DFT results

According to r²SCAN for the defects, against the other code's G0W0 band edges, tetragonal Sn2TiO4 (P42/mbc) has a n-type doping limit below G0W0's conduction-band bottom of 0.28 eV.
At the r²SCAN for the defects, against the other code's G0W0 band edges level, orthorhombic VLiCs2O4 (Cmc21) shows a n-type doping limit below G0W0's conduction-band bottom of 0.55 eV.